DFT results

crystal; space group; case; experiment; method; remark; result
GdInAl2; P4/mmm, #123; -; -; optB88-vdW+U; -; "DOS near EF (about ±0.4 eV) 0.369 states/eV per atom; degree of spin polarisation around EF -7.21 %; largest single-site spin moment (m_max) 6.912 Bohr magnetons"
HfZrNb2; Cmm2, #35; -; -; optB86b-vdW; -; DOS near EF (about ±0.4 eV) 1.478 states/eV per atom
Sc2Se3; -; two-dimensional crystal, two layers, parallel, Se over a deeper Se; -; DFT (r2SCAN); -; electron affinity χ 4.9 eV
CoNiSi2; P21/m, #11; 1 + 1 superlattice; -; LAK; -; DOS near EF (about ±0.4 eV) 0.309 states/eV per atom
Rh2AlIn; P-3m1, #164; 3 + 3 superlattice; -; DFT (r2SCAN); -; DOS near EF (about ±0.4 eV) 0.398 states/eV per atom
CaTlSCl; -; sheet, two layers, parallel, Tl over S; -; rev-vdW-DF2; doubtful; VBM depth below vacuum 7.1 eV
Ru2Ni4Al2C; P4/mmm, #123; -; -; SCAN+rVV10; -; DOS near EF (about ±0.4 eV) 0.697 states/eV per atom
La2C2N4BrCl; Pm, #6; 1 + 1 superlattice; -; DFT (r2SCAN); -; "mean nearest-neighbour (NN) distance of chlorine for a coordination number of 16 3.316 Å; mean nearest-neighbour (NN) distance of bromine for a coordination number of 16 3.316 Å"
W2B; Pbcn, #60; -; W2B (tetragonal, I4/mcm): formation enthalpy -66.9 kJ/mol (298 K); OFR2; doubtful: it includes the strain energy of another functional's geometry; E_f -0.1 eV/atom
HfFeIr2Co2AlGa; P-4m2, #115; 1 + 1 superlattice; -; DFT (r2SCAN); -; "DOS near EF (about ±0.4 eV) 0.196 states/eV per atom; degree of spin polarisation around EF 80.51 %; largest single-site spin moment (m_max) 3.214 Bohr magnetons"
BaSrCaMg; P4mm, #99; 1 + 1 superlattice; -; DFT (r2SCAN); -; mean atomic volume 46 Å³/atom
AgCu2Br4; P-42m; -; -; DFT (r2SCAN); -; E_f -0.5 eV/atom
TaNbTe4; P3m1; 4 + 4 superlattice; -; HSEsol; -; DOS near EF (about ±0.4 eV) 0.620 states/eV per atom
Pt2B; P4/mmm, #123; -; -; DFT (PBEsol); -; mean atomic volume 13 Å³/atom
Ba2SrMgSe2S2; Pm, #6; 1 + 1 superlattice; -; DFT (PBEsol); -; hole effective mass (harmonic mean over directions) 0.446 m₀
HgInGaS4; P2; 2 + 2 superlattice; -; DFT (PBEsol); -; mean atomic volume 24 Å³/atom